PET-OMAD-S+D3(BJ) (machine-learned potential) predicts that orthorhombic Al3NP2 [C222] (remark: without LO-TO splitting) has a highest optical phonon frequency at Γ of 586 cm^-1.

DFT (LDA) predicts that MgCuSi [P4/nmm] (remark: without LO-TO splitting) has a highest optical phonon frequency at Γ of 340 cm^-1.